Calculated properties

Fe at the Mo position (site 1 of 2) in δ3-molybdenum mononitride (1 in 16) was studied in r2SCAN+rVV10, where its density of states within about 0.4 eV of the Fermi level equals 0.382 states/eV per atom, its spin polarisation near the Fermi level equals -2.83 %, its net spin moment of the cell equals 2.03 μB and its largest spin moment on one atom equals 2.962 μB.
Within WC, a neutral Mg antisite on the Bi site in a sheet of MgZnBi (24-atom cell) (remark: doubtful) is found to have a work function of 3.71 eV.
Mn2Pd6Ag (space group C2/m, #12) was studied in PBEsol (remark: not the ground state), where its density of states within about 0.2 eV of the Fermi level equals 0.657 states/eV per atom, its spin polarisation near the Fermi level equals 2.36 % and its largest spin moment on one atom equals 3.990 μB.
A neutral vacant O site (next to 2 Ti and 1 V) in Ti2VO5 (space group C2/c, #15) (32-atom cell) was studied in PBEsol (remark: doubtful: it relaxed to a cell whose proportions differ from the given one's by over 8%), where its net spin moment of the cell equals 9.735 μB and its largest spin moment on one atom equals 1.629 μB.
Within HSE12s, the (010) surface of CaMg5Cu2 (space group Immm) (12.3 Å film) is found to have a work function of 3.38 eV.
In experiments on HFeO2 (goethite, Pnma), the ordered moment is 3.8 μB (for Fe). HFeO2 (space group P1) was studied in r2SCAN, where its largest spin moment on one atom equals 3.945 μB.
Within HSE06, the (110) surface of VRh3Ga2 (space group P4/mmm) (6.0 Å film) is found to have a work function of 4.60 eV.
A (1 1 0)-oriented surface of TiPd (space group P4/mmm, #123) (21.7 Å film) was studied in HSE06, where its density of states within about 0.2 eV of the Fermi level equals 0.980 states/eV per atom.